Calculations on intermetallic Y3IrPt2Zn3 [P-62m] with r2SCAN meta-GGA yield an electric field gradient V_zz at Y of 1.10 ×10²¹ V/m², an yttrium electric field gradient (EFG) asymmetry parameter of 0.63, an electric field gradient V_zz at Zn of 2.75 ×10²¹ V/m², a zinc electric field gradient (EFG) asymmetry parameter of 0.21, a Zn quadrupolar coupling constant C_Q (absolute value) of 8.12 MHz and a highest zero-field quadrupole resonance frequency of the Zn nuclei of 2.41 MHz.